Computed values

According to DD-RSH-CAM, the arsenic interstitial in Si<sub>2</sub>CN<sub>4</sub> in Aea2 (remark: a lower state may be missing; a further charge may be stable; the carriers may be the host's own; a charge may not be stable; this method missed its lab check) has a lowest stable charge of -3 e.
At the r²SCAN with semicore states level, an O atom (bonded to 3 Ga at 1.85 to 1.97 Å) in amorphous-phase Ga<sub>2</sub>O<sub>3</sub> (defect-free, melt-quenched sample 4) (remark: such values missed their lab check; a learned potential made the glass) shows a quadrupole coupling C_Q of ¹⁷O of 4.33 MHz.